1. HLaSe (#187): r²SCANh net spin moment 0.0 Bohr magnetons per atom
2. HfGe2N4 (R-3m): HSE06+D3 net spin moment 0.0 Bohr magnetons per atom
3. Cl5SmTl2 (#62): r²SCAN+rVV10 (remark: 4f moments left out) net spin moment 0.0 Bohr magnetons per atom
4. GaHgLaO6Ti (#7): r²SCANh net spin moment 0.0 Bohr magnetons per atom
5. La2Zr2O5S2 (I4/mmm): r2SCAN meta-GGA net spin moment 0.0 Bohr magnetons per atom
6. Al3Zn (#221): r2SCAN meta-GGA net spin moment 0.0 Bohr magnetons per atom
7. CaMgPd2Sr (#62): r2SCAN meta-GGA net spin moment 0.0 Bohr magnetons per atom
8. C6TiV5 (#12): r2SCAN meta-GGA net spin moment 0.0 Bohr magnetons per atom
9. O5Sc2Ti (#63): r2SCAN meta-GGA net spin moment 0.0 Bohr magnetons per atom
10. half-Heusler MnIrSb (F-43m): r2SCAN meta-GGA (remark: the magnetic order is undecided) net spin moment 1.1 Bohr magnetons per atom; vs measured: saturation moment per atom 1.27 μB (C1_b half-Heusler)
11. B4WY (#65): r²SCAN+rVV10 net spin moment 0.0 Bohr magnetons per atom
12. BiSbAsTe3SI (Pm): rev-vdW-DF2 net spin moment 0.0 Bohr magnetons per atom
13. BiTl (#164): r²SCAN+rVV10 net spin moment 0.0 Bohr magnetons per atom
14. ErHSe (#187): r2SCAN meta-GGA (remark: 4f moments left out) net spin moment 0.0 Bohr magnetons per atom
15. Y4BiTe3 (Pm-3m): DFT (PBEsol) net spin moment 0.0 Bohr magnetons per atom
16. Br4Cl2GeHf (#1): r2SCAN meta-GGA net spin moment 0.0 Bohr magnetons per atom
17. Ag4Cd4Ga3AlTe6Se6 (P1): r2SCAN meta-GGA net spin moment 0.0 Bohr magnetons per atom
18. CoNi2 (#164): r2SCAN meta-GGA net spin moment 1.1 Bohr magnetons per atom
19. CuO3Ra2 (#63): r²SCAN+U net spin moment 0.0 Bohr magnetons per atom
20. As2CaGaSi5Zn (#164): r2SCAN meta-GGA net spin moment 0.0 Bohr magnetons per atom
21. BCV2 (#63): r2SCAN meta-GGA net spin moment 0.0 Bohr magnetons per atom
22. NOSYZr (#164): r2SCAN meta-GGA net spin moment 0.0 Bohr magnetons per atom
23. GeHf2SiTe2 (#49): r2SCAN meta-GGA net spin moment 0.0 Bohr magnetons per atom
24. GaN4PZn2 (#31): HSE06 hybrid DFT net spin moment 0.0 Bohr magnetons per atom